First-principles data

1. Pt [Fm-3m], free-standing 2.94 nm thick (111) film, 13 atomic layers, 300 K, current along [1-21]: PBEsol + non-self-consistent spin-orbit coupling (remark: not checked against measurements) ballistic conductance per width G/W at -0.2 eV relative to the Fermi level 60.3 G₀/nm, ballistic conductance per width G/W at -0.1 eV relative to the Fermi level 62.4 G₀/nm, ballistic conductance per width G/W at +0.1 eV relative to the Fermi level 49.0 G₀/nm, ballistic conductance per width G/W at +0.2 eV relative to the Fermi level 44.4 G₀/nm
2. aqueous oxidation of the Si-Si bond of Si(OH)3-SiH2BH3⁻ (a cluster model of boron-doped silicon) by H2O2, 3 further explicit waters, etchant at 1 mol/L, multistep oxidation: ωB97M-V/SMD//B3LYP-D4 (remark: this method missed its lab check) ΔE_elec of the reactant complex vs. separated reactants -49.9 kJ/mol, electronic energy of the first transition structure (Si–O formation accompanied by 2 H transfers) measured from the reactants at infinite separation 37.8 kJ/mol, relative electronic energy of the adduct intermediate (separated reactants set to zero) 26.5 kJ/mol, electronic energy of the second transition state relative to the separated reactants (Si-O forms, Si-Si breaks, O-O breaks and 2 H transfers) 59.5 kJ/mol, electronic energy of the post-reaction complex with respect to the separated reactants -602.8 kJ/mol